* ThNH (space group No. 216), (3 3 1)-oriented surface: r2SCAN+rVV10 (remark: may be polar) surface energy 1.6 J/m2
* Ca$_{2}$AgKCl$_{6}$ (space group No. 59): r2SCAN+rVV10 energy of formation -2.3 eV/atom
* ZnTe, doped with 10^20.7 cm⁻³ Li, grown at 1000 °C with anion share 1 and 10^−1 bar of hydrogen, annealed at 500 °C: VASP (PBEsol) log10 of the holes per cm³ 20.37, acceptor level 0.0447 eV, log10 of the compensating charge per cm³ 19.46, supersaturation -0.0773 eV
* HfO2: polar orthorhombic HfO2 with 1 F, 1 Si and 1 H added, and 1 Hf removed, in charge state +2, structure 1f2b7e: our DFT code (PBEsol) energy from the start -0.93 eV